Computed values

compound & space group & case & method & remark & result \\
\hline
Sn atom inserted into amorphous La2O3 & - & charge +2, mean over cells' lowest sites & r²SCAN & this method missed its lab check; a learned potential made the glass & shortest interatomic distance from Sn 2.04 Å \\
hydroxylated hexagonal La2O3(0001) with a surface OH concentration of 10.0 × 10¹⁴ cm⁻² & - & surface O atom (bonded to 2 H and 2 La; donating an H bond to F, donating an H bond to O; 0.1 Å above the adsorbate-free surface's top heavy atom) beside reacted HF (split into F (on La) and H (on O)), coverage 0.83 per nm² & HSE06 ΔSCF on r²SCAN+rVV10 geometries & its lab check passed, but had no case like this; one of several forms of this termination; the surface is metastable, as it has a lower form; the substrate's O line converged slowly; other products may be lower; a little less sure, as it converged slowly & ΔEB(O 1s) relative to the substrate line 4.25 eV \\
amorphous In-Ga-Zn oxide (In:Ga:Zn = 1:2:1) & - & O atom (neighbours Ga at 1.82 Å (which has 4 O), In at 2.11 Å (5 O), In at 2.18 Å (5 O); 3.09 Å from the defect) at an O vacancy (charge 0; the missing O was bonded to 2 In and 1 Ga; nearest metals Zn at 1.5 Å, Ga at 1.8 Å, In at 2.2 Å, In at 2.4 Å and In at 3.7 Å), 1 eV broadening, energy scale calibrated to ZnO's measured peak & r²SCAN with a full core hole & not checked against measurements; a learned potential made the glass & oxygen K-edge photoabsorption cross section at peak 1 of 2 1.07 Mb; absolute height of the 2nd of 2 peaks in the oxygen K-edge absorption spectrum 1.00 Mb \\
PbTiO3 (perovskite) & - & (111) film at 0% biaxial strain, space group Cm, pseudocubic axes a ≤ b ≤ c & LDA & not checked against measurements & average polar displacement of Ti along a 0.030 Å; mean Ti polar displacement ⟨ub⟩ 0.030 Å; mean Ti polar displacement along the c axis 0.231 Å \\
an O vacancy with 2 La in place of 2 Hf beside it near the interface of amorphous HfO2 on amorphous SiO2 & - & 2.7 Å into the amorphous HfO2 from interface 1 & HSE & one site in one model & net magnetic moment (spin only) in charge state +2 0.00 μ_B \\
protolysis reaction NbI5(g) + CH3CH(CH3)OH(g) → Nb(CH3CH(CH3)O)I4(g) + HI(g) & - & - & ωB97M-V//ωB97X-D3(BJ) & - & Eckart tunneling correction factor for the highest transition state at 100 °C 1; Eckart tunneling correction factor for the highest transition state at 200 °C 1; Eckart tunneling correction factor for the highest transition state at 300 °C 1; Eckart tunneling correction factor for the highest transition state at 400 °C 1 \\
monoclinic HfO2 & P21/c & interstitial Mg, charge +2, no free-carrier scattering, 1e20 defects/cm³ & HSE06 (partly with r²SCAN force constants) + T-matrix and Boltzmann transport & the same calculation in r2SCAN missed its lab check on dopants that give free carriers; the defect's scattering is probably a little low; the host's anharmonic force constants fit less well than usual & mode-averaged phonon-defect scattering rate at 1.5 THz with only the interatomic force constants (IFCs) perturbed 3.1 ns⁻¹; mode-averaged phonon-defect scattering rate at 2 THz with only the interatomic force constants (IFCs) perturbed 11 ns⁻¹; mode-averaged phonon-defect scattering rate at 3 THz with only the interatomic force constants (IFCs) perturbed 70 ns⁻¹; mode-averaged phonon-defect scattering rate at 4 THz with only the interatomic force constants (IFCs) perturbed 79 ns⁻¹; mode-averaged phonon-defect scattering rate at 6 THz with only the interatomic force constants (IFCs) perturbed 120 ns⁻¹; mode-averaged phonon-defect scattering rate at 8 THz with only the interatomic force constants (IFCs) perturbed 95 ns⁻¹ \\
gas-phase ion-pair formation e⁻ + Pt(CO)2(NCMe) → Pt(CO)(NCMe)⁻ (rearranged) + CO⁺ + e⁻ & - & NCMe: acetonitrile & ωB97M-V//ωB97X-D3(BJ) & not checked against measurements; unsure, as CCSD(T) disagrees & thermochemical threshold at 0 K 14.41 eV \\